Calculated properties

Compound  Space group  System  Functional  Computed band gap [eV]
Cs3AuGe4  Pmmn  (001) in-plane biaxial strain of +1.2%  DFT (PBEsol)  0.87
Re3Se2Te4  P-6m2  -  optB86b-vdW  0.00